DFT results

With DD-PBE0 on HSE06 geometries, we obtain for a vacancy–tin defect pair (V_Ga–Sn_Ga) in indium gallium zinc oxide (InGaZnO4) (P2/m) (Ga and Zn ordered in rows, charge -1, spin 1/2, about C1 symmetry, nucleus: In with 6 O at 2.09 to 2.25 Å, 4.81 Å from the atom with the most spin) (remark: this charge is never the stable one; the isotropic part lacks core polarization) an A_iso(¹¹⁵In) of -12.9 MHz and an anisotropic ¹¹⁵In hyperfine interaction constant b (A∥ = a + 2b) of 0.42 MHz.